According to HSE06 hybrid DFT, the C–Sc complex (C(O)–Sc(Zr)) in monoclinic zirconium oxide (space group P2₁/c) (charge +1, spin 1, on the O site with 3 Zr at a mean 2.09 Å, about C1 symmetry, nucleus: O with 1 C at 1.31 Å, 1 Sc at 2.18 Å and 2 Zr at 2.22 to 2.86 Å, 1.31 Å from the atom with the most spin) has a ¹⁷O isotropic hyperfine coupling constant of -12.8 MHz, a ¹⁷O anisotropic hfi parameter (A∥ − a)/2 of 11.6 MHz, a nuclear quadrupole coupling constant of ¹⁷O of -5.56 MHz, an EFG asymmetry (V_xx − V_yy)/V_zz of 0.50, a net spin within the atom's Voronoi cell of 0.272 electrons and a N_s↑ − N_s↓ in the atom's PAW sphere of 0.004 electrons.
According to PBEsol on HSE06 geometries, B on Mg's site next to F on O's site in MgO (space group Fm-3m) (charge -1, spin 1/2, about Cs symmetry, nucleus: O with 1 B at 1.41 Å and 5 Mg at 2.01 to 2.42 Å, 1.41 Å from the atom with the most spin) has a ¹⁷O isotropic hyperfine coupling constant of -4.83 MHz, a ¹⁷O anisotropic hfi parameter (A∥ − a)/2 of -14.6 MHz, a nuclear quadrupole coupling constant of ¹⁷O of 2.99 MHz and a net spin within the atom's Voronoi cell of 0.084 electrons.
According to DD-PBE0 on HSE06 geometries, a substitutional Ru impurity at the Ge site (Ru(Ge)) in argutite (germanium oxide) (charge +1, spin 3/2, about D2h symmetry, nucleus: O with 2 Ge at 1.89 Å and 1 Ru at 1.94 Å, 1.94 Å from the atom with the most spin, mean of 2 alike) has a ¹⁷O isotropic hyperfine coupling constant of -1.04 MHz, a ¹⁷O anisotropic hfi parameter (A∥ − a)/2 of -3.98 MHz, a nuclear quadrupole coupling constant of ¹⁷O of 7.22 MHz and a net spin within the atom's Voronoi cell of 0.086 electrons.
According to HSE06 hybrid DFT, Lu on Hf's site next to W on Hf's site in monoclinic HfO2 (space group P21/c) (charge 0, spin 1/2, about C1 symmetry, nucleus: O with 1 W at 1.96 Å, 1 Hf at 2.04 Å and 1 Lu at 2.17 Å, 1.96 Å from the atom with the most spin) has a ¹⁷O isotropic hyperfine coupling constant of 1.59 MHz, a ¹⁷O anisotropic hfi parameter (A∥ − a)/2 of -4.37 MHz, a nuclear quadrupole coupling constant of ¹⁷O of -3.00 MHz, an EFG asymmetry (V_xx − V_yy)/V_zz of 0.61, a net spin within the atom's Voronoi cell of 0.028 electrons and a local p-channel spin population (PAW-sphere projection) of 0.006 electrons.
According to HSE06 hybrid DFT, Si on Hf's site next to W on Hf's site in HfZrO4 (space group Pc) (polar orthorhombic phase, Hf and Zr in alternate (001) planes, charge -1, spin 3/2, about C1 symmetry, nucleus: O with 1 Zr at 2.09 Å, 1 W at 2.13 Å and 1 Hf at 2.14 Å, 2.13 Å from the atom with the most spin) has a ¹⁷O isotropic hyperfine coupling constant of 1.90 MHz, a ¹⁷O anisotropic hfi parameter (A∥ − a)/2 of 1.70 MHz, a net spin within the atom's Voronoi cell of 0.099 electrons, a N_s↑ − N_s↓ in the atom's PAW sphere of -0.001 electrons and a local p-channel spin population (PAW-sphere projection) of 0.019 electrons.
According to PBEsol on HSE06 geometries, B on Si's site next to interstitial Li in alpha-quartz SiO2 (space group P3221) (charge -1, spin 1/2, about C1 symmetry, nucleus: O with 2 Si at 1.60 to 1.70 Å, 1.7 Å from the atom with the most spin) (remark: this charge is never the stable one) has a ¹⁷O isotropic hyperfine coupling constant of -121 MHz, a ¹⁷O anisotropic hfi parameter (A∥ − a)/2 of -19.1 MHz, a nuclear quadrupole coupling constant of ¹⁷O of -4.17 MHz and a net spin within the atom's Voronoi cell of 0.140 electrons.
At the DD-PBE0 on HSE06 geometries level, the Fe–Li complex (Fe(Ga)–Li(Ga)) in monoclinic gallia (charge -2, spin 5/2, on the Ga site with 6 O at a mean 2.00 Å and the Ga site with 6 O at a mean 2.00 Å, about C1 symmetry, nucleus: O with 2 Ga at 1.82 to 1.92 Å and 1 Fe at 2.03 Å, 2.03 Å from the atom with the most spin) shows a ¹⁷O isotropic hyperfine coupling constant of -12.5 MHz, a ¹⁷O anisotropic hfi parameter (A∥ − a)/2 of -2.40 MHz, a nuclear quadrupole coupling constant of ¹⁷O of 4.49 MHz and a net spin within the atom's Voronoi cell of 0.095 electrons.
According to r2SCAN on HSE06 geometries, the Al–P complex (Al(Si)–P(Si)) in zircon-type hafnium(IV) silicate (charge +1, spin 1/2, about Cs symmetry, nucleus: O with 1 Al at 1.81 Å and 2 Hf at 2.20 to 2.33 Å, with the most spin) (remark: in a test radical the isotropic part was over 25% off the all-electron value) has a ¹⁷O isotropic hyperfine coupling constant of -81.8 MHz and a ¹⁷O anisotropic hfi parameter (A∥ − a)/2 of -103 MHz.
According to r2SCAN on HSE06 geometries, the Ca–N complex (Ca(Y)–N(O)) in cubic yttrium(III) oxide (charge -1, spin 1/2, on the Y site with 6 O at a mean 2.28 Å, about C1 symmetry, nucleus: O with 3 Y at 2.23 to 2.29 Å and 1 Ca at 2.31 Å, 3.03 Å from the atom with the most spin) (remark: in a test radical the isotropic part was over 25% off the all-electron value) has a ¹⁷O isotropic hyperfine coupling constant of -5.09 MHz and a ¹⁷O anisotropic hfi parameter (A∥ − a)/2 of -3.31 MHz.
At the r2SCAN on HSE06 geometries level, the Mg–vacancy complex (Mg(Ti)–V(O)) in rutile titanium(IV) oxide (space group P4₂/mnm) (charge -1, spin 1/2, about C1 symmetry, nucleus: O with 3 Ti at 1.88 to 2.04 Å, 2.04 Å from the atom with the most spin, mean of 2 alike) (remark: in a test radical the isotropic part was over 25% off the all-electron value) shows a ¹⁷O isotropic hyperfine coupling constant of 3.12 MHz and a ¹⁷O anisotropic hfi parameter (A∥ − a)/2 of -1.72 MHz.
According to DD-PBE0 on HSE06 geometries, a substitutional Cr impurity at the Ti site (Cr(Ti)) in tetragonal strontium titanium oxide (space group I4/mcm) (charge +1, spin 1/2, about C1 symmetry, nucleus: O with 1 Cr at 1.76 Å, 1 Ti at 2.26 Å and 3 Sr at 2.60 to 2.80 Å, 1.76 Å from the atom with the most spin) (remark: some of the distortion may be the host's own) has a ¹⁷O isotropic hyperfine coupling constant of 4.65 MHz, a ¹⁷O anisotropic hfi parameter (A∥ − a)/2 of -3.76 MHz, a nuclear quadrupole coupling constant of ¹⁷O of -2.68 MHz and a net spin within the atom's Voronoi cell of -0.067 electrons.
At the PBEsol on HSE06 geometries level, F on O's site next to interstitial H in θ-Al2O3 (space group C2/m) (charge +1, spin 1/2, on the O site with 3 Al at a mean 1.83 Å, about C1 symmetry, nucleus: O with 3 Al at 1.77 to 1.87 Å, 2.28 Å from the atom with the most spin) (remark: this charge is never the stable one) shows a ¹⁷O isotropic hyperfine coupling constant of -34.3 MHz, a ¹⁷O anisotropic hfi parameter (A∥ − a)/2 of -6.51 MHz, a nuclear quadrupole coupling constant of ¹⁷O of 3.06 MHz and a net spin within the atom's Voronoi cell of 0.040 electrons.
At the r2SCAN on HSE06 geometries level, Al on Zn's site next to Cu on Zn's site in wurtzite ZnO (space group P63mc) (charge +1, spin 1/2, about Cs symmetry, nucleus: O with 4 Zn at 1.97 to 1.98 Å, 4.98 Å from the atom with the most spin) (remark: in a test radical the isotropic part was over 25% off the all-electron value) shows a ¹⁷O isotropic hyperfine coupling constant of -1.88 MHz and a ¹⁷O anisotropic hfi parameter (A∥ − a)/2 of -1.14 MHz.
According to PBEsol on HSE06 geometries, the W–vacancy complex (W(In)–V(In)) in indium gallium zinc oxide (space group P2/m) (Ga and Zn ordered in rows, charge -1, spin 1/2, on the In site with 6 O at a mean 2.19 Å and the In site with 6 O at a mean 2.19 Å, about C1 symmetry, nucleus: O with 1 W at 1.92 Å, 1 Ga at 1.96 Å and 1 In at 2.23 Å, 1.92 Å from the atom with the most spin) (remark: sensitive to the k-mesh) has a ¹⁷O isotropic hyperfine coupling constant of -1.32 MHz, a ¹⁷O anisotropic hfi parameter (A∥ − a)/2 of -5.39 MHz, a nuclear quadrupole coupling constant of ¹⁷O of 2.77 MHz and a net spin within the atom's Voronoi cell of 0.050 electrons.
According to r2SCAN on HSE06 geometries, Fe on La's site in hexagonal La2O3 (space group P-3m1) (charge +3, spin 2, about C1 symmetry, nucleus: O with 1 Fe at 1.70 Å and 3 La at 2.65 to 2.94 Å, 1.7 Å from the atom with the most spin) (remark: this charge is never the stable one; a lower, rearranged state exists; in a test radical the isotropic part was over 25% off the all-electron value) has a ¹⁷O isotropic hyperfine coupling constant of -11.3 MHz and a ¹⁷O anisotropic hfi parameter (A∥ − a)/2 of 7.83 MHz.